Simulation summary

* diamond cubic Si [Fd-3m], Pt on Si's site next to a vacancy of Si, charge -2: r2SCAN (remark: such values missed their lab check; one k-point can split like atoms by about 0.3 eV; the frozen core may make Si's shifts 10 to 20% too large) initial-state Si 2p binding-energy shift from the perfect crystal (mean over 6 atoms 2.6 Å from the defect's centre) -0.36 eV, initial-state Si 2p binding-energy shift from the perfect crystal (mean over 8 atoms 4.0 Å from the defect's centre) -0.67 eV, initial-state Si 2p binding-energy shift from the perfect crystal (mean over 6 atoms 4.6 Å from the defect's centre) -0.37 eV
* beta-silicon nitride [P6₃/m], interstitial N, charge +1, on the N site with 3 Si at 1.73 Å: r2SCAN (remark: such values missed their lab check; the frozen core may make Si's shifts 10 to 20% too large) initial-state Si 2p binding-energy shift from the perfect crystal (one atom 1.8 Å from the defect's centre) 0.67 eV, initial-state Si 2p binding-energy shift from the perfect crystal (one atom 1.9 Å from the defect's centre) 1.07 eV, initial-state Si 2p binding-energy shift from the perfect crystal (one atom 2.8 Å from the defect's centre) 0.75 eV, initial-state Si 2p binding-energy shift from the perfect crystal (mean over 2 atoms 3.2 Å from the defect's centre) 0.66 eV